First-principles data

Compound	Symmetry	Case	Functional	Remark	Formation energy with Fermi level at valence band top (charge +2) [eV]	Formation energy with Fermi level at valence band top (charge +1) [eV]	Formation energy with Fermi level at valence band top (charge -1) [eV]	Formation energy with Fermi level at valence band top (charge -2) [eV]	Formation energy with Fermi level at valence band top (charge -3) [eV]
BaGaAlTe4	#125	point defect v_Al, optimal growth conditions for forming the defect	r2SCAN+rVV10 with HSE06 band edges	further charges may be stable	1.21	1.52	2.87	4.10	5.83